At the r²SCAN+rVV10 level, B-doped wurtzite AlN with B on 16.7% of cation sites ((0001) thin film under +3% biaxial strain, one quasirandom Al$_{40}$B$_8$N$_{48}$ supercell) shows an average effective coordination number of Al of 4.0, a d$_{mean}$(Al), bond length of 1.902 Å, an average effective coordination number of B of 3.5, a d$_{mean}$(B), bond length of 1.609 Å, an average effective coordination number of N of 3.4 and a d$_{mean}$(N), bond length of 1.807 Å.
At the r²SCAN+rVV10 level, wurtzite-structure AlN containing 8.33 at.% calcium and 8.33 at.% silicon relative to total cations ((0001) thin film under +2% biaxial strain, one quasirandom Al$_{40}$Ca$_4$Si$_4$N$_{48}$ supercell) shows an average effective coordination number of Al of 3.9, a d$_{mean}$(Al), bond length of 1.909 Å, an average effective coordination number of Ca of 4.0, a d$_{mean}$(Ca), bond length of 2.243 Å, an average effective coordination number of Si of 3.9 and a d$_{mean}$(Si), bond length of 1.798 Å.